Simulation summary

| crystal | space group | case | method | remark | result | experimental value |
|---|---|---|---|---|---|---|
| MoVS4 | Pmma | ultrathin sheet, 1 ML | r2SCAN | - | E_vac − E_F 6.07 eV | - |
| Al3In5O12 | P1 | - | PBE | - | E_mix (ref. In2O3 and Al2O3, both Pbcn) 28.32 meV/atom | - |
| orthorhombic NiSi (001) | Pnma | film thickness 13.8 Å | PBEsol | - | E_vac − E_F 4.49 eV | NiSi (Pnma): work function 4.82 eV |
| Bi2O2Se (101) | I4/mmm | film thickness 11.1 Å | WC | - | E_vac − E_VBM 4.62 eV | Bi2O2Se (I4/mmm): ionisation energy 5.1 eV (n-type, valence band level) |
| Al8N2As4SbP | Fmm2 | - | PBEsol | - | average electron effective mass 0.12 m_e | - |
| AlInGa6N8 | P1 | - | r2SCAN | - | mean interatomic distance between aluminum and its 4 nearest neighbouring atoms 1.899 Å | - |
| Ta3Co3Ge2Si | P-62m | - | PBEsol | - | near-E_F spin polarization -4.03 %; maximum atom-resolved spin moment 0.310 μ_B | - |
| ordered Ta0.5Nb0.5C | - | (110) thin film, ≈11-Å-thick layer, film plane {100} in the underlying cubic frame | revPBE | - | E_vac − E_F 3.44 eV | - |
| PdNiBi2 | P-3m1 | - | MACE-MPA-0 (machine-learned potential) | - | V/N 21.4 Å3/atom | - |
| Na2Cu2TeO6 | C2/m | neutral Cu vacancy, 33-atom cell, from the pure elements | PET-OMat-S (machine-learned potential) | - | formation energy 1.53 eV | - |
| HfZr3O8 | I-42m | neutral H interstitial, 24-atom cell, from the pure elements | PET-OMat-S (machine-learned potential) | - | formation energy 1.79 eV | - |
| SnSi3C2Ge2 | P3m1 | In substituting for Sn, 1 in 4 | PBEsol | doubtful | density of states within about 0.4 eV of the Fermi energy 0.113 states/eV per atom | - |
| SnGeSeS3 | Pm | - | r2SCAN+D3(BJ) | doubtful: it includes the strain energy of another functional's geometry | E_mix (ref. SnGeSe4 and SnGeS4, both P2/m) 3.138 meV/atom | - |
| GeBi2S2Te2 | - | P substituting for S (6-fold site) in a sheet, 1 in 8 | revTPSS | doubtful | E_vac − E_F 5.53 eV | - |
| In5AlN4As2 | Cm | - | LDA | - | density of states within about 0.4 eV of the Fermi energy 0.091 states/eV per atom | - |
| CdZnSSe | P3m1 | Li_Zn (site 3 of 3), 1 out of 9 | PBE | - | unit-cell parameter a 4.083 Å; length of lattice vector c 20.50 Å; ⟨d⟩ from the doped site to its 4 NNs 2.546 Å; change in cell volume per atom -0.113 % | - |
| tetragonal PbTiO3 | P4mm | neutral Ti vacancy, 30-atom cell | PBE0 | - | calculated largest eigenvalue gap in the neighborhood of the Fermi level 1.926 eV; calculated energy separation between the highest filled and lowest empty states 1.285 eV | - |
| CuPt-ordered GaAlAs2 | R3m | (11-20) surface, 10.0 Å film | PBE+D3(BJ) | doubtful: it includes the strain energy of another functional's geometry | E_surf 0.91 J m⁻² | - |
| ScZnInO4 | R3m | neutral Zn_In, 28-atom supercell, elemental reference states | PBE | doubtful: it includes the strain energy of another functional's geometry | formation energy 2.05 eV | - |
| BaAl4 (100) | I4/mmm | film thickness 11.4 Å | PBE | - | E_vac − E_F 3.47 eV | - |
| Ta2O5 | Cmmm | - | PBEsol | doubtful: it includes the strain energy of another functional's geometry | formation energy from the elements -2.90 eV atom⁻¹ | Ta2O5 (β, orthorhombic): formation enthalpy -2047.3 kJ/mol, or -3.0313 eV/atom |
| CrAs | Pnma | - | r2SCAN | - | density of states within about 0.2 eV of the Fermi energy 0.335 states/eV per atom; near-E_F spin polarization -12.81 %; maximum atom-resolved spin moment 2.786 μ_B | ordered moment 1.67 μB (MnP type, for Cr, double-helix order) |
| γ-Si3N4 | Fd-3m | Al substituting for Si (4-fold site), 1 in 12 | vdW-DF | doubtful: it includes the strain energy of another functional's geometry | substitutional energy 0.71 eV | - |
| NbWSe4 | Pmmn | neutral V_Nb, 24-atom supercell, elemental reference states | PBE+D3(BJ) | - | formation energy 5.10 eV | - |
| Au3In (100) | Pmmn | film thickness 9.4 Å | revPBE+D3 | - | E_vac − E_F 4.56 eV | - |
| CuGaTe2 | R3m | P_Te (next to 1 Cu and 3 Ga), with 25% phosphorus | vdW-DF-cx | - | density of states within about 0.4 eV of the Fermi energy 0.267 states/eV per atom | - |
| argutite (GeO2) | - | (100) surface plane, film thickness 6.6 Å | HSE06@PBE | - | E_vac − E_VBM 9.82 eV | - |
| TaSn2S5Se | Cm | - | PBE+D3(BJ) | - | B_0 35 GPa | - |
| Sb2SeSI2 | Pmn21 | - | PBEsol | - | formation energy from the elements -0.42 eV atom⁻¹ | - |
| 2H-TaS2 | - | ultrathin sheet, layer count 4 | PBEsol | - | density of states within about 0.2 eV of the Fermi energy 0.743 states/eV per atom | - |
| Sn4As3 | R-3m | neutral Sn_i, 28-atom supercell, Sn-rich conditions | LAK | doubtful: it includes the strain energy of another functional's geometry | formation energy 3.24 eV | - |
| SnGeTe2 | R3m | (11-20) surface, 6.4 Å film | PBEsol | - | electron affinity (EA) 4.28 eV | - |